DFT results

With MACE-MPA-0 (machine-learned potential), we obtain for monoclinic ordered Sn0.25Si0.75O2 (P2/m, #10) (ε_biax = +1.6% in the (001) plane) a cell volume per atom of 9.3 Å³ per atom.
With PBEsol, we obtain for cubic AgCu2In (F-43m, #216) a density ρ of 9.579 g/cm³, an average nearest-neighbor distance of 2.700 Å, a lattice parameter a of 6.236 Å and a ⟨d⟩ from the In site to its 8 NNs of 2.700 Å.